First-principles data

rhombohedral BaHf(BO3)2 (R-3), temperature: 300
functional: HSE06
BTE-predicted c-direction phonon thermal conductivity κ_ph at room temperature in HSE06: 1.57 W/mK

trigonal MgBeMn2Al4Mo3O16 (P3m1), temperature: 300, mass of: Mo, mass: 40.0
functional: Boltzmann equation in r2SCAN, with Mo's mass set to 40
remark: without scattering by spins
κ_l,b (300 K, BTE, r2SCAN, mass substitution on one element): 13.19 W/mK
c-axis lattice thermal conductivity at room temperature from the Boltzmann transport equation in r2SCAN with the atomic mass of one element altered: 9.43 W/mK

tetragonal W2AlSi3 (P4mm)
functional: Meep, on r2SCAN
wire grid polarizer contrast ratio at 365 nm: 36.8 dB
WGP transmittance at 365 nm: 58 %

Al2GeSe (Pmc21)
functional: HSE06
N_v*K* for holes (HSE06): 4.9
HSE06 hole effective mass along the lightest direction: 0.16 mₑ
largest principal hole effective mass (HSE06): 5.45 mₑ
smallest HSE06-calculated vertical energy distance from the hole band to the next band near the VB edge: 0.21 eV
assured hole Fermi surface complexity factor (HSE06): 4.9
assured valence-band density of states effective mass at the HSE06 level: 1.19 mₑ

tetragonal YMgGa6 (P4/mmm)
functional: r²SCAN
ΔE_f: -0.21 eV per atom

cubic Sc3CCl3 (I4132)
functional: r²SCAN
RMS Fermi velocity v_F,rms: 2.56 10⁵ m/s
ħω_p,a: 1.80 eV
Drude plasma frequency for E ∥ b: 1.80 eV
ω_p (E ∥ c): 1.80 eV

tetragonal Nb4WSi3 (I4/mcm)
functional: r2SCAN, from the Fermi surface
⟨ħω_p⟩: 3.03 eV

orpiment (As2S3) (P21/c)
functional: r2SCAN+rVV10
calculated VBM–CBM gap: 2.08 eV
observed: band gap 2.6 eV (orpiment, approximate)

CuZn2AlTe4 (I-42m), wavelength: 248
functional: HSE06
index of refraction at λ = 248 nm (HSE06): 3.27
Δn at 248 nm (HSE06 bands): 0.022

tetragonal LaAcAl2O6 (101) (P4/mmm)
functional: r²SCAN
surface energy γ: 1.58 J/m²

trigonal CdTiSnSe4Br2 (11-20) (P3m1)
functional: r2SCAN+rVV10
surface energy γ: 0.50 J/m²

CaBi2 (Cmcm)
functional: r2SCAN+rVV10
ΔE_f: -0.64 eV per atom

LiIn3AlGeSb3 (Cm)
functional: r2SCAN with the gap of HSE06, with independent particles
film k at 365 nm: 2.36
refractive index n of the film at 365 nm: 4.14

triclinic C11H9BN2F4 (P1)
functional: r2SCAN+rVV10
calculated density: 1.61 g/cm3
ΔE vs. competing phases: 514 meV/atom
cohesion energy: 4.92 eV per atom

tetragonal ZnBeO2 (P-4m2), temperature: 300, grain: 20
functional: Boltzmann equation in PET-MAD, on a structure that the potential relaxed and DFT didn't
average lattice thermal conductivity at room temperature for a grain size of 20 nm (BTE, machine-learning potential): 13.08 W/mK

triclinic Li2Mn2OF6 (P-1)
functional: r2SCAN+U
r2SCAN+U BTE phonon MFP at 50% thermal conductivity accumulation at room temperature: 11.5 nm
Γ_4ph/Γ_total of heat-carrying phonons at room temperature (r2SCAN+U, BTE): 14.6 %

trigonal BaSnGe (P3m1), temperature: 300
functional: Boltzmann equation in PET-MAD, on a structure that the potential relaxed and DFT didn't
average κ_L at room temperature (MLIP, BTE): 4.54 W/mK
lattice thermal conductivity along the most conductive direction at room temperature from the Boltzmann transport equation with a machine-learned potential: 4.73 W/mK
lowest principal lattice thermal conductivity (LTC) at room temperature from a phonon BTE calculation with a machine learning potential (MLP): 4.16 W/mK
κ_L,max/κ_L,min at room temperature (MLIP, BTE): 1.14
direction-averaged LTC in the isotopically pure limit at room temperature (MLP-based phonon BTE): 4.60 W/mK
mean frequency-normalised phonon linewidth at room temperature from MLIP-based Boltzmann transport: 1.62 %

PtHgZn (I4mm)
functional: r2SCAN+rVV10
ħω_p,a: 6.31 eV
Drude plasma frequency for E ∥ b: 6.31 eV
ω_p (E ∥ c): 7.72 eV
maximum plasma frequency over all directions: 7.72 eV

orthorhombic Cu3In (Cmcm)
functional: LDA
ΔE_f: 0.02 eV per atom

CuTaWSe4 (Pmn21)
functional: HSE06
calculated smallest direct gap: 1.42 eV

orthorhombic Zr2Si3 (001) (Pmmn)
functional: r²SCAN
surface energy γ: 1.80 J/m²

Rb2TlGaSn4 (Cc), temperature: 300
functional: r²SCAN
lattice thermal conductivity κ_L in the c direction at room temperature from the phonon BTE with the r2SCAN functional: 0.52 W/mK

orthorhombic BaPd3Sb4 (011) (Cmcm)
functional: r²SCAN
surface energy γ: 0.50 J/m²

rhombohedral SnGe7Te8 (R3m)
functional: r2SCAN+rVV10
modulus of rigidity: 27 GPa
elastic modulus (E): 64 GPa

hexagonal Y4AsSe3 (10-11) (P63/mmc)
functional: GGA-PBEsol
surface energy γ: 0.94 J/m²

orthorhombic Cr3BeN (Cmcm)
functional: r²SCAN
average volume per atom: 10.2 Å³/atom

Ba2ZrNbO6 (Fm-3m)
functional: r²SCAN
modulus of rigidity: 95 GPa
elastic modulus (E): 241 GPa

hexagonal Zr2Nb3MoB12 (P6/mmm)
functional: r²SCAN
magnetic moment per atom: 0.00 Bohr magnetons per atom

Pt7Te6 (R-3m)
functional: r2SCAN+D4
calculated density: 12.08 g/cm3
ΔE vs. competing phases: 34 meV/atom
total DOS at the Fermi energy: 0.47 per eV per atom

orthorhombic Pt5Si3 (Amm2)
functional: GGA-PBEsol
average volume per atom: 15.6 Å³/atom

wurtzite GaP, temperature: 300, bands: hse06, carriers: holes, doping: 19
functional: phonons at Γ and the response to a field (r2SCAN)
ε_static as supplied to AMSET: 11.1
effective PO phonon energy ħω_PO: 49 meV

Sc3Al5O12 (Ia-3d)
functional: r2SCAN, quasi-harmonic to first order
r²SCAN orientation-averaged coefficient of linear thermal expansion at room temperature: 8.3 10⁻⁶/K
mean linear CTE (300–1000 K, r2SCAN): 10.0 10⁻⁶/K
average Grüneisen parameter at room temperature (r2SCAN): 1.66
isochoric temperature derivative of pressure at room temperature from r2SCAN: 4.71 MPa/K